Computed values

HSE06 ΔSCF on r2SCAN geometries run on C (Fd-3m), Mg on C's site next to S on C's site, charge 0, atom: Mg with 9 C at 1.80 to 2.29 Å and 1 S at 2.15 Å, part of the defect (remark: such values missed their lab check, which had only other elements; one k-point can split like atoms by about 0.3 eV; the frozen core may make Mg's shifts 10 to 20% too large) finished: Mg 2p core-level binding energy shift relative to substitutional Mg on the C site in charge state -2 = 3.65 eV
HSE06 ΔSCF run on monoclinic HfO2(001)/amorphous SiO2 stack, Hf atom (bonded to 7 O at 2.00 to 2.80 Å; 4.0 Å from the defect's centre; 1.5 Å into the monoclinic HfO2 from the interface) at an O vacancy with added N (charge +3; 0.6 Å into the amorphous SiO2 from the interface) in a stack (remark: atoms' shifts narrowly missed their lab check; one small model of the interface; includes a wider rearrangement of the stack; atoms move off their sites; the atoms were relaxed in a higher electronic state; the frozen core made Hf's shifts 21% too large in test molecules) finished: Hf 4f core-level shift relative to the mean binding energy inside the defect-free monoclinic HfO2 = 1.23 eV
HSE06 run on zinc-blende GaP (F-43m), Si on Ga's site next to a vacancy of Ga, charge +1, spin 3/2, about Cs symmetry, nucleus: P with 3 Ga at 2.35 to 2.36 Å, with the most spin (remark: the ground state is unsure) finished: Voronoi spin population of the atom = 0.678 electrons, s contribution to the site's PAW-sphere spin magnetisation = 0.022 electrons, p contribution to the site's PAW-sphere spin magnetisation = 0.351 electrons, atomic d spin population ρ_d (PAW sphere) = -0.001 electrons
DD-r2SCAN run on HfZrO4 (Pc), Ta on Hf's site next to interstitial H, net spin 1 μB at charge +1 and 0 μB at charge 0, in a metastable form at charge +1 (remark: one charge is never the lowest (negative U); a lower electronic state was found; such values missed their lab check) finished: reorganisation energy λ for q = +1, starting at the q = 0 equilibrium geometry = 2.50 eV, reorganisation energy λ for q = 0, starting at the q = +1 equilibrium geometry = 3.17 eV
DD-r2SCAN run on zinc-blende gallium(III) arsenide (F-43m), selenium–vacancy complex (Se_As–V_As), net spin 0 μB at charge 0 and 1 μB at charge -1 (remark: one charge is never the lowest (negative U); the same atoms are lower as another defect; it has rearranged away from the named sites; one vibration describes it poorly; from an extrapolated curve; such values missed their lab check) finished: Huang–Rhys factor in charge state 0, starting from the geometry of charge state -1 = 34
PBEsol on HSE06 geometries run on diamond-cubic Ge (Fd-3m), Si on Ge's site next to interstitial H, at the measured lattice, charge 0, spin 1/2, about C3v symmetry, nucleus: Ge with 1 H at 1.74 Å and 3 Ge at 2.41 to 2.42 Å, with the most spin (remark: this charge is never the stable one; probably depends on the cell's size) finished: Voronoi spin population of the atom = 0.065 electrons
TASK run on interstitial H near the interface of SiO2 on Si(001) (model 3), 1.3 Å into the amorphous SiO2 from interface 1, bonded to 1 Si at charge +1, bonded to 1 Si at charge -1 (remark: one site in one model; one charge is only metastable; its rebonding leaves an atom further out short of a bond; the same calculation in HSE06 missed its lab check) finished: (+1/-1) charge transition level above the Si VBM = 1.09 eV
PBEsol on HSE06 geometries run on wurtzite gallium(III) nitride (P63mc), substitutional iridium impurity at the gallium site (Ir_Ga), charge +1, spin 1/2, about Cs symmetry, nucleus: Ir with 4 N at 1.97 to 2.00 Å, part of the defect and with the most spin (remark: transition-metal guests' couplings missed their lab check; the orbital term is left out, and may be large; the isotropic part lacks core polarization) finished: anisotropic ¹⁹³Ir hyperfine constant b (A∥ = a + 2b) = 23.3 MHz
HSE06 run on 4H-SiC (P63mc), S on C's site next to interstitial F, 4H polytype, charge 0, spin 1/2, on the hexagonal site of C, about Cs symmetry, nucleus: C with 4 Si at 1.84 to 1.88 Å, 1.84 Å from the atom with the most spin (remark: probably depends on the cell's size) finished: smallest-magnitude principal value of the ¹³C hyperfine tensor = 48.1 MHz, principal ¹³C hyperfine coupling constant of intermediate magnitude = 48.4 MHz, largest-magnitude principal value of the ¹³C hyperfine tensor = 50.1 MHz, core polarisation term of the ¹³C isotropic HFCC = 1.46 MHz
rev-vdW-DF2 run on bare TiC(100), ordered monolayer of the carboxylic acid C9H18O2 (R-COOH → RCOO* + ½ H2, R = octyl), 4.29 molecules per nm², 2 per cell (remark: not checked against measurements) finished: ΔE_rxn per molecule (vs uncoated surface + gas, negative if favourable) = -1.64 eV, energy change per unit area on reaction of the gas with the uncoated surface (negative if energy is released) = -7.0 eV/nm², substrate work function before coating = 4.69 eV
ωB97M-V//ωB97X-D3(BJ) run on the product complex of the gas-phase ligand exchange PtH2F4 + BH3 → PtH3F3 + BH2F, singlet (remark: not checked against measurements; strong spin-orbit coupling is left out) finished: enthalpy at 298 K with respect to the infinitely separated reactants = -251.5 kJ mol⁻¹
optB88-vdW//rev-vdW-DF2 run on SiH3Cl* dissociation into SiH3* and Cl* on Si-terminated NbSi2(10-12) with 5.2 preadsorbed I atoms per nm², 1.53 nm² cell (remark: the same calculation in rev-vdW-DF2 missed its lab check on clean surfaces' barriers; the saddle has no imaginary mode on a rigid slab; the surface itself rearranges; the layer rearranges into a higher form than its reference, and a lower one may exist; it binds differently on the clean surface) finished: ΔΔE_TS (covered − clean, each vs. gas phase) = 0.51 eV
r2SCAN run on interstitial B at the coincidence interface of Si-terminated CoSi2(111) with bcc Ta(110), one solute atom per 1.22 nm², matched at 5:8 surface cells, rotated by 24.7°, Ta strained by 0.5% and -1.5% (remark: not checked against measurements; an idealized interface, with no sites tried inside the Ta; it's nearly two separate defects in one place; on the faces it's nearly two separate defects; the conductor would break within itself first) finished: free-surface segregation energy from its most stable form, which pushes one Co off its site into an interstice, in bulk CoSi2 (negative if bound) (solute on the CoSi2 fracture surface) = -0.94 eV
PBEsol ΔSCF on r2SCAN+rVV10 geometries run on distorted form of the adsorbate-free c-TaN(100) surface, C atom (bonded to 3 H and Pt, and to Ta of the surface) of intact adsorbed Pt(MeCp)Me3, coverage 0.65 per nm² (remark: its lab check passed, but had no case like this; the thin slab distorts; the surface is metastable, as it has a lower form; partly dissociated, with a bond stretched by over 18%; the slab is probably too thin, so it may be 0.4 eV off) finished: C 1s binding energy (referenced to the Fermi level, calibrated to one measured line) = 284.03 eV
RPBE//rev-vdW-DF2 run on the reaction cyclo[CCHCHCHCH]* → CHCHCHCHC* on Si-terminated hexagonal MoSi2(10-11) finished: forward activation barrier from the adsorbed reactant = 1.33 eV
r2SCAN+rVV10 on rev-vdW-DF2 geometries run on bare Pt(111), ordered monolayer of the phosphonic acid C6H6F9O3P (R-PO(OH)2 → RPO3H* + ½ H2, R = 1H,1H,2H,2H-perfluorohexyl), 3 molecules per nm², 1 per cell (remark: not checked against measurements) finished: ΔE_rxn per molecule (vs uncoated surface + gas, negative if favourable) = -1.55 eV, substrate work function before coating = 5.84 eV
r2SCAN run on bixbyite indium sesquioxide, substitutional sulfur impurity at the oxygen site (S_O), charge +2, C1 symmetry, atom: the defect's S, with 1 O and 3 In as neighbours finished: maximum eigenvalue of the atom's 3×3 on-site Hessian block (all other atoms frozen) = 23.5 eV/Å², self-force constant along the middle principal axis with the rest of the lattice frozen = 17.0 eV/Å², lowest eigenvalue of the single-atom Hessian (all other atoms frozen) = 7.14 eV/Å²
r2SCAN+rVV10 run on clean β-Ga2O3(010), reaction GaCl3(N2H4)* + N2H4(g) → GaCl3(N2H4)2* at a top Ga atom (originally bonded to 3 O), 1.37 nm² cell (remark: not checked against measurements; a state may be metastable; the surface is metastable, as it has a lower form) finished: reaction energy of the ligand's uptake = -1.32 eV
HSE06 run on cubic scandium(III) oxide, vacancy-assisted diffusion of substitutional yttrium on scandium sites, path: the lowest for long-range travel along one line, charge -3 (remark: a rival form or path lies close; not checked against measurements) finished: ΔP_min, lowest principal value of the transition-state elastic dipole tensor less the orientational average of the ground-state one (P > 0 for expansion) = -10.0 eV, intermediate principal value of the saddle-point elastic dipole tensor relative to the orientation-averaged ground state (positive = expansive) = 0.8 eV, maximum eigenvalue of the elastic dipole difference P_saddle − ⟨P_gs⟩, with ⟨ ⟩ the average over orientations (positive = expansive) = 11.7 eV
LC-ωPBE-D3(BJ)/SMD//B3LYP-D4 with no outer waters run on aqueous conversion of [Sn(HSO4)(SO4)(OH)(H2O)3] (octahedral, singlet, ligand bound by 2 sulfuryl O, protonated at sulfuryl O) to [Sn(HSO4)2(OH)2(H2O)2] (octahedral, singlet, ligand bound by 2 sulfuryl O, protonated at sulfuryl O ×2), balanced by liquid water; ligand, in any protonation state: sulfate (remark: not checked against measurements) finished: standard free energy change ΔG° at 25 °C = 11.7 kJ mol⁻¹
r2SCAN+rVV10 on rev-vdW-DF2 geometries run on (111) face of bare nickel, ordered monolayer of the thiol C11H24S (R-SH → RS* + ½ H2, R = undecyl), 5.5 molecules per nm², 2 per cell (remark: not checked against measurements) finished: ΔE_rxn per molecule (vs uncoated surface + gas, negative if favourable) = -2.66 eV, substrate work function before coating = 5.02 eV
rev-vdW-DF2 run on PtS2-on-GaS bilayer (parallel, AbbA BcA → AbbA CaB sliding), sites lettered from the bottom, anions in capitals, strained to a common lattice (remark: not checked against measurements; this method probably binds layers somewhat too strongly) finished: interlayer binding energy (in AbbA BcA stacking) = 17.73 meV/Å², sliding energy barrier out of the AbbA BcA stacking = 19.35 meV per unit cell, sliding barrier per area (out of AbbA BcA stacking) = 1.750 meV/Å², sliding barrier starting from the AbbA CaB stacking configuration = 15.74 meV per unit cell
optB88-vdW//rev-vdW-DF2 run on reaction SiH2I2* → SiHI2* + H* on Si-terminated IrSi(011) (axes b < a < c) precovered with 2.5 CH2CHCH2 per nm², 1.57 nm² cell (remark: the same calculation in rev-vdW-DF2 missed its lab check on clean surfaces' barriers; it binds differently on the clean surface) finished: ΔΔE_TS (covered − clean, each vs. gas phase) = 0.42 eV
r2SCAN on r2SCAN+rVV10 geometries run on clean (110) surface of tantalum, surface Ta atom (bonded to 10 Ta, and to Cl and Al of the adsorbate; level with the adsorbate-free surface's top heavy atom) beside reacted AlMe2Cl (split into C2H5Al (on Ta), H (on Ta) and Cl (on Ta)), coverage 0.81 per nm² (remark: other products may be lower) finished: Ta Bader charge (ground state) = 0.12 e, final-state partial charge on Ta from Bader analysis, including the charge of the core hole = -0.61 e
optB88-vdW//rev-vdW-DF2 run on CH3* → CH2* + H* step on IrAl(110) with Al/Ir termination and a CH3 precoverage of 7.8 nm⁻², 1.02 nm² cell (remark: not checked against measurements) finished: reaction energy with each species adsorbed separately = -0.20 eV
PBE0-D3(BJ) on r2SCAN+rVV10 geometries run on fluorosilicate glass (SiOF) with 7% F (modelled as Si36F8O68), reaction Si-O + H2S → Si-SH + H-O of one molecule with one Si-O bond, at one 1.63 Å bond picked for a low transition state, with the attacked Si bonded to 4 O, and the leaving O to 2 Si at an angle of 132° to the bond (remark: the same calculation in r2SCAN+rVV10 missed its lab check on reaction energies; the glass is a bond-switching model) finished: ΔE_r with respect to the isolated gas molecule and the empty glass host (exothermic if < 0) = 1.08 eV
r2SCAN molecular dynamics run on non-crystalline SiO2 with F, in reconstructed form, one impact of a neutral 50 eV Ar atom, incident along the normal, aimed at a point 0.1 Å from the highest Si atom, on a line that passes 0.89 Å from F 0.8 Å above the top and 0.10 Å from Si 0.4 Å below the top, slab at 0 K, depths below the host's highest atom, negative above it (remark: one trajectory, not a mean; a learned potential made the glass) finished: depth of the projectile at t = 0.8 fs = -3.96 Å, depth of the projectile at t = 5 fs = -3.31 Å, depth of the projectile at t = 9.2 fs = -2.67 Å, depth of the projectile at t = 13.6 fs = -2.02 Å, depth of the projectile at t = 18.7 fs = -1.40 Å, depth of the projectile at t = 24.7 fs = -0.89 Å
optB86b-vdW run on a bilayer of GaSe-type GaInS2 (S-In-Ga-S from the bottom) on GaSe in AbbA AccA stacking, sites lettered from the bottom, anions in capitals, strained to a common lattice (remark: not checked against measurements) finished: electrostatic potential step Δφ across the slab (vacuum above minus below) = 258.2 mV
LAK on r2SCAN geometries run on amorphous indium-zinc oxide (1:5 In:Zn), O atom (bonded to 2 In and 2 Zn; 3.11 Å from the defect) at an O vacancy with one H 2.6 Å away (charge +1; as H on metal; the missing O was bonded to 1 In and 3 Zn; the metals nearest to the vacant site are Zn at 2.4 Å, Zn at 2.6 Å, Zn at 2.7 Å, In at 2.9 Å and Zn at 3.1 Å) (remark: such values missed their lab check; a learned potential made the glass; includes a lasting rearrangement of the glass) finished: ¹⁷O quadrupolar coupling constant C_Q = 2.22 MHz
optB88-vdW//rev-vdW-DF2 run on reaction Ru(Me-amd)2(CO)2* → Ru(CH3NC(CH3)NCH2)(Me-amd)(CO)2* + H* on Al-terminated RuAl(100) precovered with 22.3 Ru per nm², 1.61 nm² cell, Me-amd: N,N'-dimethylacetamidinate (remark: the same calculation in rev-vdW-DF2 missed its lab check on clean surfaces' barriers; an adsorbed state may be short-lived; the search may have missed a lower arrangement of the layer) finished: forward activation barrier from the adsorbed reactant = 0.54 eV
r2SCAN on HSE06 geometries run on baddeleyite (zirconium oxide), lanthanum–titanium complex (La_Zr–Ti_Zr), charge -2, spin 1/2, about C1 symmetry, nucleus: Ti with 7 O at 1.92 to 2.66 Å, part of the defect and with the most spin (remark: not checked against measurements) finished: ⁴⁷Ti quadrupolar coupling constant = -49.9 MHz
ωB97M-V//ωB97X-D3(BJ) run on gas-phase addition reaction Ir[MeC(NMe)2](CO) + CH4 → IrH[MeC(NMe)2](CH3)(CO), Me-amd: N,N'-dimethylacetamidinate (remark: this method missed its lab check on transition metals' reaction enthalpies) finished: 298 K reaction enthalpy = -95.9 kJ mol⁻¹, Gibbs free energy of reaction at 100 °C and 1 bar = -43.5 kJ mol⁻¹, Gibbs free energy of reaction at 200 °C and 1 bar = -29.1 kJ mol⁻¹, Gibbs free energy of reaction at 300 °C and 1 bar = -15.0 kJ mol⁻¹, Gibbs free energy of reaction at 400 °C and 1 bar = -1.0 kJ mol⁻¹